Compound  Space group  System  Theory  Remark  Result
ZnSnO3  C2/m  +1.5% shear strain between [100] and [010]  GGA-PBE  -  electron effective mass m* 0.16 m_e
hexagonal TaZnLi2O4  P-6m2, #187  -  PET-OMat-S (machine-learned potential)  without LO-TO splitting  top zone-centre optical mode 777 1/cm